## GGG (Gd$_{3}$Ga$_{5}$O$_{12}$)
vdW-DF3-opt2 results
unit-cell parameter a: 12.421 Å
measured: a = 12.383 Å (garnet, single crystal, Czochralski-grown, slightly contaminated during growth)